Computed values

orthorhombic Y3TaO7(100) on pyrochlore Gd2Sn2O7(110); r2SCAN+rVV10 with HSE06 band edges (remark: 4f levels left out); valence offset (film less substrate): 0.703 eV; conduction offset (film less substrate): 1.21 eV
ordered ZnSe0.25S0.75 (R3m, no. 160); DFT-HSE06; complexity factor of the electrons in HSE06: 1; electron mass in HSE06, in the lightest direction: 0.19 mₑ; electron mass in HSE06, in the heaviest direction: 0.19 mₑ; least vertical distance from the electrons' band to the next, near its edge, in HSE06: 1.07 eV; assured complexity factor of the electrons in HSE06: 1; assured density-of-states mass of the electrons in HSE06: 0.19 mₑ
Pm-3m Pd3Sn(100) on I4/mmm Ca4Sb2O(001); r2SCAN+rVV10; shortest distance across: 2.63 Å; interface dipole: 1.73 eV
FeB-type ZrGe; DFT-r2SCAN; formation energy: -0.88 eV/atom